DFT results

| Crystal | Space group | Functional | Remark | CBM effective mass [m_0] |
|---|---|---|---|---|
| CaZnSe2 | Cmmm | PBEsol | - | 0.21 |
| monoclinic Ba2CN2I2 | C2/m | r2SCAN+SOC | doubtful | 0.83 |